We ran DFT-r2SCAN on cubic ordered GaAs0.25P0.75 [P-43m] and found that its elastic constant (C11) is 136 GPa, its elastic constant (C12) is 57.6 GPa and its elastic constant (C44) is 69.7 GPa.

When orthorhombic Yb2FeC4 [Ibam] is calculated with DFT-r2SCAN, the elastic constant (C44) is 49.7 GPa, the elastic constant (C55) is 59.5 GPa and the elastic constant (C66) is 29.6 GPa.

We ran r²SCAN+rVV10 on triclinic C24H32Br2N4O6 [P-1] and found that its elastic constant (C24) is 5.0 GPa, its elastic constant (C25) is -2.2 GPa, its elastic constant (C26) is -5.7 GPa, its elastic constant (C34) is 1.1 GPa, its elastic constant (C35) is 5.4 GPa and its elastic constant (C36) is -1.5 GPa.

When orthorhombic SrTcO3 [Pnma] is calculated with DFT-r2SCAN, the elastic constant (C44) is 80.1 GPa, the elastic constant (C55) is 83.3 GPa and the elastic constant (C66) is 69.7 GPa.

We ran DFT-r2SCAN on Cu9V4O18Cl2 [P-1] and found that its elastic constant (C24) is -11.8 GPa, its elastic constant (C25) is -1.0 GPa, its elastic constant (C26) is -23.9 GPa, its elastic constant (C34) is -4.6 GPa, its elastic constant (C35) is 4.4 GPa and its elastic constant (C36) is -15.5 GPa.

We ran r²SCAN+rVV10 on C34H20F4O2 [P-1] and found that its elastic constant (C11) is 27.1 GPa, its elastic constant (C12) is 11.6 GPa, its elastic constant (C13) is 11.3 GPa, its elastic constant (C22) is 20.3 GPa, its elastic constant (C23) is 9.8 GPa and its elastic constant (C33) is 24.9 GPa.

When trigonal TiVGeC [P-3m1] is calculated with DFT-r2SCAN, the elastic constant (C11) is 317 GPa, the elastic constant (C12) is 105 GPa, the elastic constant (C13) is 118 GPa, the elastic constant (C33) is 333 GPa, the elastic constant (C44) is 151 GPa and the elastic constant (C14) is -4.3 GPa.

When monoclinic La2Ti3O9 [P2_1] is calculated with DFT-r2SCAN, the elastic constant (C46) is -12.8 GPa.

When orthorhombic SmMnB4 [Pbam] is calculated with DFT-r2SCAN, the elastic constant (C44) is 176 GPa, the elastic constant (C55) is 177 GPa and the elastic constant (C66) is 203 GPa.

We ran DFT-r2SCAN on TiNb6Pt [Amm2] and found that its elastic constant (C44) is 35.1 GPa, its elastic constant (C55) is 55.7 GPa and its elastic constant (C66) is 67.1 GPa.

When monoclinic C2H8N2O7V2Zn2 [P2_1] is calculated with r²SCAN+U+rVV10, the elastic constant (C11) is 58.4 GPa, the elastic constant (C12) is 38.0 GPa, the elastic constant (C13) is 39.3 GPa, the elastic constant (C22) is 92.9 GPa, the elastic constant (C23) is 27.7 GPa and the elastic constant (C33) is 84.5 GPa.

When trigonal Ca3Mn2Cu2Sb4 [P-3m1] is calculated with DFT-r2SCAN, the elastic constant (C11) is 115 GPa, the elastic constant (C12) is 38.1 GPa, the elastic constant (C13) is 26.1 GPa, the elastic constant (C33) is 76.7 GPa, the elastic constant (C44) is 30.2 GPa and the elastic constant (C14) is 3.8 GPa.

We ran r²SCAN+rVV10 on triclinic C2H9NO6P2 [P-1] and found that its elastic constant (C44) is 8.8 GPa, its elastic constant (C55) is 8.6 GPa, its elastic constant (C66) is 15.7 GPa, its elastic constant (C14) is 1.2 GPa, its elastic constant (C15) is 4.8 GPa and its elastic constant (C16) is -5.2 GPa.

We ran r²SCAN+rVV10 on rhombohedral FrSbO3 [R-3] and found that its elastic constant (C11) is 123 GPa, its elastic constant (C12) is 56.2 GPa, its elastic constant (C13) is 15.5 GPa, its elastic constant (C33) is 12.6 GPa, its elastic constant (C44) is 15.2 GPa and its elastic constant (C14) is 3.6 GPa.

We ran DFT-r2SCAN on orthorhombic Mg3RhCu [Cmcm] and found that its elastic constant (C11) is 156 GPa, its elastic constant (C12) is 58.9 GPa, its elastic constant (C13) is 27.4 GPa, its elastic constant (C22) is 81.3 GPa, its elastic constant (C23) is 59.3 GPa and its elastic constant (C33) is 155 GPa.

When triclinic C7H13O8N [P1] is calculated with r²SCAN+rVV10, the elastic constant (C45) is -5.8 GPa, the elastic constant (C46) is -4.8 GPa and the elastic constant (C56) is 4.7 GPa.

We ran DFT-r2SCAN on hexagonal SrNi2Ge [P6_3/mmc] and found that its elastic constant (C11) is 196 GPa, its elastic constant (C12) is 78.9 GPa, its elastic constant (C13) is 24.0 GPa, its elastic constant (C33) is 120 GPa and its elastic constant (C44) is 15.9 GPa.

When orthorhombic Ca2AuZn [Amm2] is calculated with DFT-r2SCAN, the elastic constant (C44) is 16.7 GPa, the elastic constant (C55) is 19.5 GPa and the elastic constant (C66) is 23.1 GPa.

We ran r²SCAN+rVV10 on Sc4BiSb2Te [P2/m] and found that its elastic constant (C44) is 56.6 GPa, its elastic constant (C55) is 56.8 GPa, its elastic constant (C66) is 43.3 GPa, its elastic constant (C15) is -19.4 GPa, its elastic constant (C25) is 19.3 GPa and its elastic constant (C35) is -0.3 GPa.

When triclinic La2As4O9 [P-1] is calculated with DFT-r2SCAN, the elastic constant (C44) is 21.0 GPa, the elastic constant (C55) is 11.6 GPa, the elastic constant (C66) is 28.8 GPa, the elastic constant (C14) is -2.8 GPa, the elastic constant (C15) is 1.5 GPa and the elastic constant (C16) is -2.5 GPa.

We ran DFT-r2SCAN on Co5Ni [Amm2] and found that its elastic constant (C44) is 55.3 GPa, its elastic constant (C55) is 97.3 GPa and its elastic constant (C66) is 92.0 GPa.

We ran DFT-r2SCAN on monoclinic NiIr2 [C2/m] and found that its elastic constant (C11) is 482 GPa, its elastic constant (C12) is 209 GPa, its elastic constant (C13) is 244 GPa, its elastic constant (C22) is 534 GPa, its elastic constant (C23) is 189 GPa and its elastic constant (C33) is 463 GPa.

When tetragonal Ti3MoC4 [I4/mmm] is calculated with DFT-r2SCAN, the elastic constant (C11) is 615 GPa, the elastic constant (C12) is 134 GPa, the elastic constant (C13) is 130 GPa, the elastic constant (C33) is 596 GPa, the elastic constant (C44) is 201 GPa and the elastic constant (C66) is 204 GPa.

We ran r²SCAN+U on triclinic BiMnVO5 [P-1] and found that its elastic constant (C24) is 1.1 GPa, its elastic constant (C25) is 12.1 GPa, its elastic constant (C26) is 11.0 GPa, its elastic constant (C34) is -11.8 GPa, its elastic constant (C35) is 2.7 GPa and its elastic constant (C36) is -8.0 GPa.